DFT results

Crystal; Symmetry; System; Functional; Remark; Result
hexagonal Zr2VC; P63/mmc; -; HISS; -; "density of states within about 0.2 eV of the Fermi level 0.427 states/eV per atom; spin polarisation near the Fermi level 12.22 %; largest spin moment on one atom 2.315 μB"
orthorhombic W3CrB4; Imm2; -; HSE06 hybrid DFT; -; density of states within about 0.2 eV of the Fermi level 0.289 states/eV per atom
tetragonal CaRh2GeP; I4mm; (100)-oriented surface, d_slab = 6.0 Å; MS0; doubtful; density of states within about 0.2 eV of the Fermi level 0.454 states/eV per atom
monoclinic TiTa2Se4; C2/m; (010)-oriented surface, d_slab = 8.5 Å; DFT (PBEsol); -; "density of states within about 0.2 eV of the Fermi level 0.665 states/eV per atom; spin polarisation near the Fermi level 14.69 %; largest spin moment on one atom 0.883 μB"
tetragonal PtTe; P42/mmc; (101)-oriented surface, d_slab = 13.6 Å; mBEEF; doubtful; density of states within about 0.2 eV of the Fermi level 0.086 states/eV per atom
orthorhombic Ni4Al; Imma; -; HSE06 hybrid DFT; -; "density of states within about 0.2 eV of the Fermi level 0.329 states/eV per atom; spin polarisation near the Fermi level -19.54 %; largest spin moment on one atom 0.759 μB"
cubic RhIn2; Fm-3m; (111)-oriented surface, d_slab = 10.9 Å; mBEEF; doubtful; density of states within about 0.2 eV of the Fermi level 0.503 states/eV per atom
monoclinic Mg2Ga2Al3; C2/m; -; DFT (PBEsol); -; density of states within about 0.2 eV of the Fermi level 0.296 states/eV per atom
orthorhombic AuCu2Zn; Pmm2; (110)-oriented surface, d_slab = 10.8 Å; vdW-DF-C09; -; density of states within about 0.2 eV of the Fermi level 0.334 states/eV per atom
trigonal CeAl2Ge2; P-3m1; (11-20)-oriented surface, d_slab = 8.5 Å; r2SCAN meta-GGA; -; "density of states within about 0.2 eV of the Fermi level 0.651 states/eV per atom; largest spin moment on one atom 1.136 μB"
orthorhombic SrFe2NAs; Cmcm; (100)-oriented surface, d_slab = 5.8 Å; r2SCAN meta-GGA; -; "density of states within about 0.2 eV of the Fermi level 0.493 states/eV per atom; spin polarisation near the Fermi level -20.28 %; largest spin moment on one atom 2.763 μB"
PtAgBi2; P-3m1; (10-10) surface, 7.7 Å film; HSE06 hybrid DFT; -; density of states within about 0.2 eV of the Fermi level 0.311 states/eV per atom
ZrTi4; I4/m; (100) surface, 13.1 Å film; HSE06 hybrid DFT; -; density of states within about 0.2 eV of the Fermi level 0.859 states/eV per atom
rhombohedral LaY4Se5; R-3m; -; r2SCAN meta-GGA; -; density of states within about 0.2 eV of the Fermi level 0.515 states/eV per atom
Hf2VN3; P-3m1; (10-10) surface, 10.8 Å film; r2SCAN+SOC; doubtful; density of states within about 0.2 eV of the Fermi level 0.429 states/eV per atom
Ge3Te4; -; (001)-cut slab, thickness ≈ 12 Å, S substituted for the outermost Te; DFT (PBEsol); doubtful; density of states within about 0.2 eV of the Fermi level 0.414 states/eV per atom
orthorhombic CaMg2Rh; Pnma; (010)-oriented surface, d_slab = 3.9 Å; optPBE-vdW; -; density of states within about 0.2 eV of the Fermi level 0.479 states/eV per atom
tetragonal Y2CuGa; P4/mmm; (110)-oriented surface, d_slab = 4.9 Å; r2SCAN+SOC; -; density of states within about 0.2 eV of the Fermi level 1.155 states/eV per atom
rhombohedral Ru2Ir2CuAl3; R-3m; (10-10)-oriented surface, d_slab = 6.1 Å; SOGGA; -; density of states within about 0.2 eV of the Fermi level 1.011 states/eV per atom
tetragonal MnPdAl2; P4/mmm; (110)-oriented surface, d_slab = 4.0 Å; r2SCAN meta-GGA; -; "density of states within about 0.2 eV of the Fermi level 0.549 states/eV per atom; spin polarisation near the Fermi level -18.43 %; largest spin moment on one atom 3.572 μB"
trigonal Ba2Sr7; P-3m1; (0001)-oriented surface, d_slab = 12.3 Å; r2SCAN+D3(BJ)+SOC; doubtful; density of states within about 0.2 eV of the Fermi level 1.488 states/eV per atom
monoclinic V9Ir; C2/m; -; DFT (PBEsol); -; "density of states within about 0.2 eV of the Fermi level 1.152 states/eV per atom; shear modulus (Hill average) 58.71 GPa; Young's modulus (Hill average) 161.9 GPa; Poisson's ratio (Hill average) 0.379; longitudinal speed of sound in a polycrystal 5.999 km/s; transverse speed of sound in a polycrystal 2.652 km/s"
orthorhombic Sc2Ru3Al; Cmmm; (010)-oriented surface, d_slab = 6.6 Å; r2SCAN meta-GGA; doubtful; density of states within about 0.2 eV of the Fermi level 1.036 states/eV per atom
rhombohedral Au6AgSn8; R-3; (11-20)-oriented surface, d_slab = 8.1 Å; HISS; doubtful; density of states within about 0.2 eV of the Fermi level 0.321 states/eV per atom